DFT results

## Cu2PuCl8 (space group P-1)
r2SCAN+U+rVV10 results
electrons per atom (filled shells, Cu 3d): 9.3
band centre from the valence band top (filled shells, Cu 3d): -3.40 eV
electrons per atom (filled shells, Pu 6d): 2.2
electrons per atom (filled shells, Pu 5f): 4.9
band centre from the valence band top (filled shells, Pu 5f): -1.24 eV
electrons per atom (filled shells, Cl 3p): 5.4

## ScWC2 (space group R-3m, rhombohedral)
r2SCAN results
shear modulus: 197 GPa
Young's modulus: 476 GPa
Poisson ratio: 0.21
density: 9.46 g/cm³
hydrostatic bulk modulus: 270 GPa
universal anisotropy index: 0.15

## Ra3Sc2UO9 (space group P-3m1)
r2SCAN results
volume: 15.5 Å³ per atom

## InGa4Al (space group C2/m, monoclinic)
r2SCAN results
remark: elastically unstable
density: 5.86 g/cm³

## La3NpO4Cl4 (space group P4mm, tetragonal)
r2SCAN+U results
net magnetic moment: 0.33 μB per atom

## Li2AgZrF8 (space group I-4, tetragonal)
r2SCAN results
nearest neighbours (Li–F): 1.86 Å
nearest neighbours (Zr–F): 2.04 Å
nearest neighbours (Ag–F): 2.20 Å

## MoMnIr2 (space group P4/mmm, tetragonal)
r2SCAN results
states at the Fermi level per eV per atom of its element (Mo 4d): 0.63
states at the Fermi level per eV per atom of its element (Mn 3d): 0.55
states at the Fermi level per eV per atom of its element (Ir 5d): 0.51

## BaInAl (space group C2/m, monoclinic)
r2SCAN results
formation energy: -0.47 eV per atom